Simulation summary

SnSrRb2Te4 (100) (I-42m, no. 121), film 13.0 angstroms in thickness by HSE06 → surface energy γ 0.17 J m-2
γ-Ni2SiO4, P dopant on a Si site, 1/8 substitution by HLE16 → cell spin magnetic moment 31 μB, maximum site-projected spin moment 1.478 μB
W11NbTa4 (P-4m2, no. 115), neutral vacant W site (site 3 of 7), supercell size: 32 atoms, reference: pure elements by r²SCAN → formation energy 5.02 eV
AlGa2P2As (Pmm2, no. 25), In dopant on an Al site (next to 2 As and 2 P), 1/4 substitution by PBEsol → calculated largest eigenvalue gap in the neighborhood of the Fermi level 1.228 eV, calculated energy of the lowest unoccupied state relative to the highest occupied state 1.228 eV
L21 AlRu2Nb, Sb dopant on a Ru site, 12.5% Sb doping by vdW-DF → density of states N(E) averaged over approximately EF ± 0.4 eV 0.687 states/eV per atom
Ga5InN5Sb (P3m1, no. 156) by PBEsol → density of states N(E) averaged over approximately EF ± 0.4 eV 0.110 states/eV per atom
ZnScY2 (P4mm, no. 99), Zr dopant on an Y site (next to 1 Sc, 8 Y and 4 Zn), 1/16 substitution by r²SCAN → energy of substitution 0.52 eV
PtCaGe (001) (P2_1/c, no. 14), film 3.5 angstroms in thickness by r²SCAN → surface energy γ 1.24 J m-2